formula & case & method & remark & work function with the adsorbate present [eV] \\
\hline
clean Mo(110) & reacted SiBr4 (split into BrSi (on Mo) and 3 × Br (on Mo)), adsorbed at a surface density of 0.89 × 10¹⁴ per cm² & r2SCAN on r2SCAN+rVV10 geometries & other products may be lower & 4.71 \\
clean Pt(111) & reacted GaMe3 (split into CH3Ga (on Pt) and 2 × CH3 (on Pt)), adsorbed at a surface density of 0.94 × 10¹⁴ per cm² & r2SCAN on r2SCAN+rVV10 geometries & other products may be lower & 4.82 \\
bare CoSi2(111), ending in a Si-Co-Si trilayer & intact adsorbed SnCl4, coverage 0.91 per nm² & r2SCAN on r2SCAN+rVV10 geometries & partly dissociated, with a bond stretched by over 18%; at best metastable, as a reacted form is lower & 5.55 \\
clean Al(111) & intact adsorbed N2H4, adsorbed at a surface density of 0.91 × 10¹⁴ per cm² & r2SCAN on r2SCAN+rVV10 geometries & - & 3.71 \\
bare Ru(0001) & intact adsorbed SiMeCl3, coverage 0.99 per nm² & r2SCAN on r2SCAN+rVV10 geometries & at best metastable, as a reacted form is lower & 4.11 \\
clean Ti(0001) & reacted acetic acid (split into C2H3O (on Ti) and OH (on Ti)), adsorbed at a surface density of 0.84 × 10¹⁴ per cm² & r2SCAN on r2SCAN+rVV10 geometries & other products may be lower & 3.88 \\
clean Co(0001) & adsorbed product of the step BCl3 → BCl2* + Cl*, adsorbed at a surface density of 1.19 × 10¹⁴ per cm² & r2SCAN on r2SCAN+rVV10 geometries & the product may have lower forms & 4.89 \\
clean TiN(100) & intact adsorbed WOCl4, adsorbed at a surface density of 0.86 × 10¹⁴ per cm² & r2SCAN on r2SCAN+rVV10 geometries & - & 4.80 \\
clean Cu(111) & intact adsorbed Al(OMe)3, adsorbed at a surface density of 1.14 × 10¹⁴ per cm² & r2SCAN on r2SCAN+rVV10 geometries & - & 4.41 \\
clean Ir(111) & adsorbed product of the step MoO2Cl2 → MoOCl2* + O*, adsorbed at a surface density of 0.98 × 10¹⁴ per cm² & r2SCAN on r2SCAN+rVV10 geometries & the product may have lower forms & 5.47 \\
clean Rh(111) & intact adsorbed PCl3, adsorbed at a surface density of 1.01 × 10¹⁴ per cm² & r2SCAN on r2SCAN+rVV10 geometries & at best metastable, as a reacted form is lower & 4.84 \\